Compound	Space group	System	Theory	Result
Pb3MgS3Se	Cm	(010) surface plane, d_slab = 8.2 Å	r2SCAN+rVV10	ionization energy 4.9 eV
Hg4CdSeTe4	P1	-	Stillinger-Weber (force field)	volume 33 Å³ per atom
Al2In2P3Sb	Cm	-	r2SCAN meta-GGA	lattice constant a 7.127 Å; lattice constant b 4.116 Å; lattice constant c 13.85 Å; density 4.133 g/cm³; mean distance to the nearest neighbour 2.482 Å; mean distance from Sb to its 4 nearest neighbours 2.688 Å
Bi2MgBa	P4/nmm	(100) surface plane, d_slab = 4.7 Å	HSE06 hybrid DFT	ionization energy 3.4 eV